methylated a-SiO2 slab modeling SiOCH, bearing 2.8 Si-CH3 groups and 1.4 OH groups per nm², inhibitor layer of acetylacetone (enol) (bound by Hacac + OH* → C5H7O2* + H2O), 1.45 nm² cell by optB88-vdW//r2SCAN+rVV10 (remark: r2SCAN+rVV10 missed its lab check on layers' densities and losses; another form might fill its gaps; one patch of a glass that a learned potential made; the slab may have a lower form; this layer may not form) -> reaction energy per added molecule (from 0 to 0.7 per nm²) -0.14 eV, reaction energy per added molecule (from 0.7 to 1.4 per nm²) 1.12 eV
amorphous HfO2 with 6.7 OH per nm², inhibitor layer of 1,2-ethanedithiol (bound by ethanedithiol + OH* → C2H5S2* + H2O), 1.19 nm² cell by ωB97M-V//r2SCAN+rVV10 (remark: r2SCAN+rVV10 missed its lab check on layers' densities and losses; one patch of a glass that a learned potential made; the full layer is unfavourable at 200 °C and 100 Pa) -> reaction energy per added molecule (from 2.5 to 3.3 per nm²) 0.21 eV, reaction energy per added molecule (from 3.3 to 4.2 per nm²) 0.79 eV
bare Ru(0001), inhibitor layer of pivalic acid (bound by tBuCOOH → C5H9O2* + ½ H2), 1.57 nm² cell by rev-vdW-DF2//r2SCAN+rVV10 (remark: r2SCAN+rVV10 missed its lab check on layers' densities and losses) -> reaction energy per added molecule (from 3.8 to 4.4 per nm²) 0.35 eV
W(110) (clean surface), inhibitor layer of FC6H4NH2 (bound by FC6H4NH2 → C6H5NF* + ½ H2), 1.48 nm² cell by RPBE//r2SCAN+rVV10 (remark: r2SCAN+rVV10 missed its lab check on layers' densities and losses) -> reaction energy per added molecule (from 0 to 0.7 per nm²) -0.78 eV, reaction energy per added molecule (from 0.7 to 1.3 per nm²) -0.90 eV, reaction energy per added molecule (from 1.3 to 2 per nm²) 0.50 eV, reaction energy per added molecule (from 2 to 2.7 per nm²) 0.19 eV, reaction energy per added molecule (from 2.7 to 3.4 per nm²) 1.25 eV